{"compound": "HfTi2NbC4", "space_group": "P2/m", "method": "r2SCAN meta-GGA", "mean imaginary dielectric constant ε₂ due to interband transitions at wavelengths of 800 to 2500 nm": 7.8}
{"compound": "NiAgAu2", "space_group": "P4/mmm", "method": "r2SCAN meta-GGA", "mean imaginary dielectric constant ε₂ due to interband transitions at wavelengths of 800 to 2500 nm": 59}
{"compound": "AgHfZn₁₁", "space_group": "C2/m, monoclinic", "method": "r2SCAN meta-GGA", "mean imaginary dielectric constant ε₂ due to interband transitions at wavelengths of 800 to 2500 nm": 45}
{"compound": "La4BiTe2S", "space_group": "P2/m", "method": "r2SCAN+rVV10", "mean imaginary dielectric constant ε₂ due to interband transitions at wavelengths of 800 to 2500 nm": 15}